{"compound": "sodium palladium carbide Na₂PdC₂", "space_group": "P3̄m1", "system": "at 300 K", "method": "DFT (r2SCAN)", "four phonon percent of heat carrying phonons scattering": 9, "tunnelling percent of conductivity": 4}
{"compound": "Sc₃Au₂In intermetallic", "space_group": "P3̄m1", "system": "Au-197 Moessbauer spectrometry", "method": "DFT (r2SCAN)", "quadrupole splitting (Au) [mm/s]": 0.17, "field gradient Vzz (Au) [×10²¹ V/m²]": 1.63, "field gradient's asymmetry (Au)": 0.00}
{"compound": "gamma-CaSO₄", "space_group": "P6₂22", "system": "at 600 K", "method": "DFT (r2SCAN)", "lattice thermal conductivity within one 100 nm grain (c) [W/(m K)]": 1.9}
{"compound": "Ni2Rh4IrPt2", "space_group": "C2/m", "system": "193Ir Mössbauer spectrum", "method": "DFT (r2SCAN)", "quadrupole splitting (Ir) [mm/s]": -0.92, "field gradient Vzz (Ir) [×10²¹ V/m²]": -5.37, "field gradient's asymmetry (Ir)": 0.82}
{"compound": "Hf₄AuPN₂", "space_group": "P6̄m2", "method": "DFT (r2SCAN)", "field gradient Vzz (Au) [×10²¹ V/m²]": -57.3, "field gradient's asymmetry (Au)": 0.00, "quadrupole coupling size (Au) [MHz]": 758, "highest NQR line (Au) [MHz]": 379}
{"compound": "MnRhAs", "space_group": "P-62m", "method": "r2SCAN+SOC", "orbital moments (spins along c, Mn) [μB]": 0.016, "orbital moments (spins along a, Mn) [μB]": 0.015}
{"compound": "γ-BiB₃O₆", "system": "B interstitial (Bᵢ)", "method": "r2SCAN with HSE06 band edges", "remark": "further charges may be stable", "transition level below conduction band (+3/+1) [eV]": 1.65}
{"compound": "CrIrAl5", "space_group": "P4/mmm", "method": "r2SCAN+SOC", "orbital moments (spins along c, Cr) [μB]": 0.015, "orbital moments (spins along c, Ir) [μB]": 0.015, "orbital moments (spins along a, Cr) [μB]": 0.010, "orbital moments (spins along a, Ir) [μB]": 0.005}
{"compound": "yttrium iridium silicide Y₃Ir₂Si₂", "space_group": "Pbcm", "method": "DFT (r2SCAN)", "field gradient Vzz (Ir) [×10²¹ V/m²]": 34.4, "field gradient's asymmetry (Ir)": 0.17, "quadrupole coupling size (Ir) [MHz]": 678, "highest NQR line (Ir) [MHz]": 341}
{"compound": "MgNb3Fe8", "space_group": "R3m", "method": "r2SCAN+SOC", "magnetic anisotropy constant [MJ/m³]": 0.16, "magnetic anisotropy energy [meV per magnetic atom]": 0.021, "magnetic anisotropy field [T]": 0.37, "magnetic hardness parameter": 0.40, "bound on the energy product [kJ/m³]": 222}
{"compound": "nickel platinum iridium oxide NiPtIrO₆", "space_group": "P3̄1c", "method": "r2SCAN+U", "field gradient Vzz (Ni) [×10²¹ V/m²]": 0.21, "quadrupole coupling size (Ni) [MHz]": 0.826, "highest NQR line (Ni) [MHz]": 0.413, "field gradient Vzz (Ir) [×10²¹ V/m²]": 7.37, "field gradient's asymmetry (Ir)": 0.00}
{"compound": "cubic CuCl(110) on a tetragonal Si₃Ge(112) [diamond structure (110)] substrate", "method": "r2SCAN+rVV10", "remark": "this method missed its lab check", "valence offset (film less substrate) [eV]": -0.17, "conduction offset (film less substrate) [eV]": 0.27}
{"compound": "KGdMgTe3", "space_group": "Cmcm", "method": "r2SCAN+rVV10", "Curie Weiss temperature [K]": -7.5}
{"compound": "Sr₅Ge₂N₆", "space_group": "C2/c", "method": "r2SCAN+SOC", "undoped Seebeck coefficient with scattering by density of states (900 K) [μV/K]": -1027}
{"compound": "tantalum platinum germanide TaPtGe", "space_group": "Pnma", "method": "DFT (r2SCAN)", "field gradient's asymmetry (Ge)": 0.18}
{"compound": "ZrMnAl intermetallic", "space_group": "Amm2", "method": "r2SCAN+SOC", "magnetic anisotropy constant [MJ/m³]": 0.0050, "magnetic anisotropy energy [meV per magnetic atom]": 0.0016}
{"compound": "hafnium platinum aluminum germanide Hf₃PtAl₃Ge₂", "space_group": "P6̄2m", "method": "DFT (r2SCAN)", "field gradient's asymmetry (Hf)": 0.52, "field gradient Vzz (Pt) [×10²¹ V/m²]": -5.64, "field gradient's asymmetry (Pt)": 0.00}
{"compound": "Sc₃IrAg intermetallic", "space_group": "Cmcm", "method": "DFT (r2SCAN)", "electrons outside the atoms per formula unit": 0.16}
{"compound": "Mn₂Ni₂IrPtAl₂", "space_group": "P4̄m2", "system": "Ir-193 Moessbauer spectrometry", "method": "DFT (r2SCAN)", "quadrupole splitting (Ir) [mm/s]": 0.10, "field gradient Vzz (Ir) [×10²¹ V/m²]": 0.66, "field gradient's asymmetry (Ir)": 0.00}
{"compound": "AuGeSi", "space_group": "Amm2", "method": "DFT (r2SCAN)", "field gradient Vzz (Au) [×10²¹ V/m²]": 45.2, "field gradient's asymmetry (Au)": 0.90, "quadrupole coupling size (Au) [MHz]": 598, "highest NQR line (Au) [MHz]": 337}
{"compound": "palladium gold phosphide Pd₇AuP₂", "space_group": "I4/mmm", "system": "Au-197 Moessbauer spectrometry", "method": "DFT (r2SCAN)", "quadrupole splitting (Au) [mm/s]": 0.24, "field gradient Vzz (Au) [×10²¹ V/m²]": 2.31, "field gradient's asymmetry (Au)": 0.00}
{"compound": "Cu₂CdGeTe₂Se₂", "space_group": "Fmm2", "method": "GW (G0W0@HSE06)", "theoretical least direct gap [eV]": 0.86}
{"compound": "iron gallium germanide Fe₈GaGe₂", "space_group": "Immm", "method": "r2SCAN+SOC", "magnetic anisotropy constant [MJ/m³]": 0.072, "magnetic anisotropy energy [meV per magnetic atom]": 0.0079, "magnetic anisotropy field [T]": 0.11, "magnetic hardness parameter": 0.18, "bound on the energy product [kJ/m³]": 134}
{"compound": "sodium vanadium bromide NaV₃Br₈", "space_group": "R3̄m", "method": "DFT (r2SCAN)", "mean field temperature [K]": 129, "Curie Weiss temperature [K]": 129, "magnon bandwidth [meV]": 37, "spin wave stiffness [meV Å²]": 80, "exchange stiffness [pJ/m]": 0.81}